wurtzite beryllium oxide, As atom occupying a Be lattice site, dopant-favourable growth limit, (Δμ_As, Δμ_Be) = (0, -3.85) eV with respect to the elements; r²SCAN with HSE06 band edges (remark: not checked against measurements); ΔEf(q = +1) with the Fermi energy at the VBM 1.57 eV; ΔEf(q = 0) with the Fermi energy at the VBM 6.88 eV; ΔEf(q = -1) with the Fermi energy at the VBM 13.00 eV; ΔEf(q = -2) with the Fermi energy at the VBM 20.32 eV; formation energy with the Fermi level at midgap 6.35 eV
N on O's site in amorphous In-Ga-Zn oxide (In:Ga:Zn = 5:1:3), charge -1, as a nitride ion, with N bonded to Zn at 1.87 Å, Zn at 1.95 Å, In at 2.07 Å, In at 2.11 Å; DFT-r2SCAN (remark: a learned potential made the glass); largest harmonic vibrational wavenumber with only the defect atoms free to move 693 cm⁻¹; QTAIM charge of that N atom -1.51 e
HF2⁻-induced splitting of Si(GeH3)F2-GeH3 (SiGe model cluster) at its Si–Ge bond under aqueous conditions, 3 additional explicit water molecules, 1 M etchant, associative pathway, not the lowest path found; PBE0-D3(BJ)/SMD//B3LYP-D4 (remark: this method missed its lab check; ωB97M-V's barriers for Ge and SiGe are far above those from measured etch rates); ΔG‡ at 25 °C (maximum rise in G from the reactants or any prior minimum) 48.1 kJ/mol
W [Im-3m], free-standing 1.7 nm diameter [100] nanowire, 45 atoms per repeat; RPBE on rescaled r²SCAN geometries (remark: not checked against measurements); formation energy per atom relative to the parent bulk crystal at 0 K 0.819 eV atom⁻¹; effective surface energy γ_eff at 0 K (excess energy per nominal area) 3.43 J/m2
amorphous In-Ga-Zn oxide (In:Ga:Zn = 10:1:1), Zn atom (bonded to 4 O; to 5 O without the defect; 3.96 Å from the defect) at an O vacancy (charge 0; the missing O was bonded to 2 In and 1 Ga; nearest metals In at 1.7 Å, In at 1.8 Å, Ga at 2.2 Å, In at 3.6 Å and Zn at 3.8 Å); DFT-r2SCAN (remark: not checked against measurements; a learned potential made the glass; it may ionize in a larger cell; with the core hole its sign may differ); Zn 1s binding energy shift in the initial-state approximation, relative to the Zn mean in the pristine film -0.33 eV; initial-state zinc 1s core-electron binding energy minus that of the same atom without the defect 0.16 eV
tetragonal (P42/nmc) ZrO2 with Sr on 3.12% of the cation sites and compensating vacancies on 1.56% of the O sites, stress-free, one quasi-random Zr31SrO63 cell; r²SCAN+rVV10; average Bader charge per Sr atom 1.59 e; average Bader charge per Zr atom 2.69 e; average Bader charge per O atom -1.35 e
bare Mo(110) surface, reaction [C4H9S]* + InMe3 → Me* + [C4H9S]InMe2* (InMe3 = trimethylindium) at a full inhibitor layer of butanethiol (bound by BuSH → C4H9S* + ½ H2; 5.9 per nm²), less one molecule per cell,, cell footprint 1.54 nm², gas pressure set to 10 Pa; transition-state theory on optB88-vdW//r²SCAN+rVV10 (remark: not checked against measurements; from a constrained structure, not a true saddle; other bonds change too; the product can fall back, so it assumes a further step that takes 1 s; the separated products may be too high; with estimated vibrations); log10(net TOF / s⁻¹) at 150 °C, without competing reactions -6.3; log10(net TOF / s⁻¹) at 250 °C, without competing reactions -7.9; log10(net TOF / s⁻¹) at 350 °C, without competing reactions -9.0
single gas-phase pair of neutral Ar atoms, most stable electronic state found, E = 0 for the dissociated atoms; scalar-relativistic MP2 (remark: the same calculation in r2SCAN missed its lab check on noble gases' repulsion below 80 eV); energy relative to the separated atoms at R = 1.2 Å 46.76 eV; energy relative to the separated atoms at R = 1.3 Å 35.98 eV; energy relative to the separated atoms at R = 1.4 Å 27.82 eV; energy relative to the separated atoms at R = 1.5 Å 20.98 eV; energy relative to the separated atoms at R = 1.6 Å 15.73 eV; energy relative to the separated atoms at R = 1.8 Å 8.544 eV
IGZO [P2/m, No. 10], W atom occupying an In lattice site next to a Ga vacancy, Ga and Zn ordered in rows, charge +1, spin 1/2, on the In site with 6 O at a mean 2.19 Å, about C1 symmetry, nucleus: W with 7 O at 1.79 to 2.41 Å, part of the defect, 4.52 Å from the atom with the most spin; PBEsol on HSE06 geometries (remark: not fully relaxed); net unpaired spin inside the atomic Voronoi polyhedron 0.000 electrons
(3 NH2 + 1 NH3) per 4 top Al atoms on AlN(0001), (dimethylamino)trimethylsilane adsorbed, 1.00 nm² supercell; r²SCAN+rVV10 (remark: not checked against measurements; the polar slab has an unscreened field); energy change on adsorption of the intact molecule (negative if bound) -0.62 eV
C2H4 on an unpassivated rutile SnO2(110) surface, associative (non-dissociative) adsorption at 0.78 nm⁻²; HSE06-D3//r²SCAN+rVV10 (remark: depends on the slab's thickness); adsorption energy, defined as E(adsorbate/surface) − E(surface) − E(free adsorbate) -1.80 eV
isolated Li⁰–Ca⁰ atom pair, most stable electronic state found, E = 0 for the dissociated atoms; scalar-relativistic CCSD(T) (remark: not checked against measurements); energy relative to the separated atoms at R = 1.3 Å 9.423 eV; energy relative to the separated atoms at R = 1.4 Å 7.134 eV; energy relative to the separated atoms at R = 1.5 Å 5.588 eV; energy relative to the separated atoms at R = 1.6 Å 4.500 eV; energy relative to the separated atoms at R = 1.8 Å 3.053 eV; energy relative to the separated atoms at R = 2 Å 2.082 eV
cobalt disilicide [Fm-3m, No. 225], fluorite-type structure, under a constant hydrostatic pressure of 4 GPa, in shear on (001) along [110], other stresses relaxed, stress and strain counted from the hydrostatic state; DFT-PBEsol (remark: not checked against measurements; in r2SCAN an instability sets in before the peak); ideal shear strength (ISS) taken as the first peak in true stress 26.5 GPa; shear strain (engineering) at peak stress 35 %
amorphous In-Zn oxide (In:Zn = 1:5), O atom (neighbours Zn at 1.89 Å (which has 3 O), Zn at 1.91 Å (4 O), In at 2.03 Å (4 O); 3.22 Å from the defect) at an O vacancy (charge +1; the missing O was bonded to 1 In and 3 Zn; nearest metals Zn at 1.3 Å, Zn at 1.7 Å, Zn at 2.3 Å, In at 2.6 Å and Zn at 3.3 Å); DFT-r2SCAN (remark: a learned potential made the glass; it may ionize in a larger cell; this form is never the stable one in HSE06); s-orbital spin population in the atom's PAW sphere 0.002 electrons; atomic p spin population (PAW sphere) 0.037 electrons
solid Ti(C4H12AsClN2)(NMe2)Cl3 (C4H12AsClN2 has SMILES CN(C)[As](Cl)N(C)C), molecular solid crystallizing in P21/c, primitive cell containing 4 formula units; rev-vdW-DF2; average titanium–chlorine bond length 2.337 angstrom; average titanium–nitrogen bond length 2.216 angstrom; average titanium–arsenic bond length 3.149 angstrom; shortest intermolecular chlorine–hydrogen contact distance 2.70 angstrom; shortest intermolecular arsenic–chlorine contact distance 3.49 angstrom; shortest intermolecular carbon–hydrogen contact distance 2.79 angstrom
aqueous [Mn(OH)3(H2O)]⁻, distorted tetrahedral, sextet; ωB97M-V/SMD//B3LYP-D4 with no outer waters; orbital energy of the HOMO -8.273 eV; energy of the lowest unoccupied molecular orbital (which may be diffuse) 0.679 eV; solvation free energy (continuum model) -362.8 kJ/mol; μ (center-of-mass origin) 9.13 D
P42/nmc tetragonal modification of Hf0.5Zr0.5O2, in-plane cell vectors of the polar phase's (011) plane scaled by -3% biaxial strain, own orientation of lowest energy, one special quasi-random Hf16Zr16O64 cell; r²SCAN+rVV10 (remark: the tetragonal cell is distorted, and is tetragonal only on average); average Born effective charge of Hf 5.10 e; average Born effective charge of Zr 5.20 e; average Born effective charge of O -2.57 e
zinc-blende AlAs [F-43m], Co on Al's site, net spin 2 μB at charge 0 and 3 μB at charge -1; DFT-HSE06 (remark: such energies were too low in their lab check); Eem for electron capture at q = 0 (vertical, if radiative) 1.72 eV; vertical optical transition energy for hole ionization at q = 0 0.37 eV
gas-phase dissociative electron attachment e⁻ + CrMe → Cr + CH3⁻; B2GP-PLYP-D3(BJ)//ωB97X-D3(BJ) (remark: not checked against measurements); thermochemical reaction threshold ΔE(0 K) 1.93 eV
Cp adsorbed on Al/Ni-terminated NiAl(110) precovered with 3.7 I per nm², surface cell area 1.64 nm²; optB88-vdW//rev-vdW-DF2 (remark: the same calculation in rev-vdW-DF2 missed its lab check on clean surfaces; the clean surface's cell may differ in width); change in adsorbate binding energy from the clean surface (positive = weakened, negative = strengthened) -0.17 eV
anatase TiO2 with 2 Bi for Ti and 1 O vacancy in 8 formula units, lowest arrangement found, stress-free, space group P-1; HSE06 on r²SCAN+rVV10 geometries (remark: not checked against measurements; the anatase cell is probably only metastable); calculated Eg 3.7 eV
bare cubic TaN(100), distorted, F atom (bonded to C; one of 6 alike) of intact adsorbed hexafluoroacetylacetone (enol), coverage 0.65 per nm²; r²SCAN ΔSCF on r²SCAN+rVV10 geometries (remark: its lab check passed, but had no case like this; the thin slab distorts; the surface is metastable, as it has a lower form; the slab is probably too thin, so it may be 0.4 eV off); F 1s core-electron binding energy (CEBE) from EF on a scale anchored to one measured line 688.43 eV
HCOOH adsorbed on the clean β-Ga2O3(010) surface, associative (non-dissociative) adsorption at 0.73 nm⁻²; r²SCAN+rVV10 (remark: the surface is metastable, as it has a lower form; at best metastable, as a reacted form is lower in r2SCAN+rVV10; a bond of the surface opens); adsorption energy, defined as E(adsorbate/surface) − E(surface) − E(free adsorbate) -2.19 eV
bare (0001) surface of α-Al2O3, Zr atom (bonded to 4 N, and to 3 O of the surface) of intact adsorbed Zr(NEtMe)4, surface concentration Γ = 0.73 nm⁻²; HSE06 ΔSCF on r²SCAN+rVV10 geometries (remark: not checked against measurements; less sure for a transition metal in a compound); core-level Zr 3d5/2 binding-energy shift (relative to Zr bonded to 4 N in gaseous Zr(NEtMe)4) 1.86 eV
reaction intermediate of Pt(CH3)2(CO)2(g) + SiH4(g) → Pt(SiH3)(CH3)(CO)2(g) + CH4(g), singlet spin state, its reacting bonds limited to the old platinum–carbon and the new platinum–silicon; ωB97X-D3(BJ); ΔS(298 K, 1 bar) relative to separated reactants -140.5 J/(mol K); platinum–hydrogen interatomic distance for the additional bond joining the reactants 1.57 angstrom; Pt-H Mayer bond order (extra bond between the reactants) 0.80; carbon–silicon interatomic distance for the additional bond joining the reactants 4.55 angstrom; C-Si Mayer bond order (extra bond between the reactants) 0.17; total Hirshfeld charge of the reactant 1 fragment 0.21 e
HCOOH(ads) → HCOO(ads) + H(ads) on Rh(111) at a CH3C precoverage of 4.0 nm⁻², surface cell area 1.01 nm²; harmonic transition-state theory on r²SCAN+rVV10//rev-vdW-DF2 (remark: the same calculation in rev-vdW-DF2 missed its lab check on clean surfaces' barriers; the slab's lower magnetic state isn't used); log10 of the rate constant of the forward reaction in s⁻¹ at 200 °C 12.0; log10 of the rate constant of the forward reaction in s⁻¹ at 300 °C 12.2; log10 of the rate constant of the forward reaction in s⁻¹ at 400 °C 12.3; log10 of the reverse rate coefficient in s⁻¹ per surface site at 300 °C, for unit coverages of the reacting species 5.0
gas-phase TS for protolytic formation of BCl2NH2 from BCl3 and NH3 with release of HCl, on the singlet potential energy surface; ωB97X-D3(BJ); length of the breaking B–Cl bond 2.57 angstrom; B-Cl Mayer bond order (breaking bond) 0.39; length of the breaking H–N bond 1.24 angstrom; H-N Mayer bond order (breaking bond) 0.47; distance between the B and N atoms of the bond being made 1.51 angstrom; Mayer's bond order for the nascent boron-nitrogen bond 1.06
an adlayer of NH2 on Hf/N-terminated HfN(100), 1.03 nm² cell; optB88-vdW//rev-vdW-DF2 (remark: not checked against measurements; the program warned about an electronic state); average formation energy per adsorbate with respect to NH3 and H2 gases, 1.0 adsorbates/nm² -1.25 eV; average formation energy per adsorbate with respect to NH3 and H2 gases, 7.8 adsorbates/nm² -1.40 eV; average formation energy per adsorbate with respect to NH3 and H2 gases, 9.7 adsorbates/nm² -1.34 eV; average formation energy per adsorbate with respect to NH3 and H2 gases, 11.7 adsorbates/nm² -1.21 eV
gaseous Rh(Me-amd)(C2H4)2, name: (N,N'-dimethylacetamidinato)bis(ethylene)rhodium; binary-encounter-Bethe (BEB) theory on Hartree-Fock orbitals with an ωB97M-V threshold (remark: not checked against measurements; Hartree-Fock's electronic state may differ from DFT's); total EI cross section (8 eV) 0.198 Å²; total EI cross section (10 eV) 0.801 Å²; total EI cross section (12 eV) 2.10 Å²; total EI cross section (15 eV) 4.87 Å²; total EI cross section (20 eV) 11.0 Å²; total EI cross section (30 eV) 20.4 Å²
SrAu2 [Imma, No. 74], crystal structure from r²SCAN, cell edges a, b, c in order of increasing length; r²SCAN + SOC + Boltzmann transport with a constant mean free path (remark: the same calculation in r2SCAN missed its lab check); ordinary Hall coefficient R0 at 295 K in a weak field parallel to a (negative for electron-like carriers) -3.81 ×10⁻¹⁰ m³/C; ordinary RH (B ∥ b, B → 0, 295 K) -1.45 ×10⁻¹⁰ m³/C; ordinary part of the weak-field Hall coefficient at 295 K for H//c (RH < 0 if electron-like) -3.98 ×10⁻¹⁰ m³/C; orientation-averaged normal Hall coefficient at 295 K (low field, negative for n-type conduction) -3.08 ×10⁻¹⁰ m³/C
bare Ru(0001) surface, reaction RuCpEt(CO)2 → C9H9O2Ru* + H* (by C-H scission; RuCpEt(CO)2 = dicarbonyl(cyclopentadienyl)(ethyl)ruthenium), 1.01 nm² supercell; r²SCAN+rVV10 (remark: not checked against measurements); ΔE, separated reactants → adsorbed products -3.64 eV
amorphous In-Zn-O with In:Zn = 1:2, O atom (bonded to 2 In and 2 Zn at 2.11 to 2.19 Å), no defects, quench #2; DFT-r2SCAN (remark: such values missed their lab check; a learned potential made the glass); ¹⁷O quadrupole coupling constant (C_Q) -3.56 MHz; asymmetry ηQ of the quadrupole coupling tensor 0.42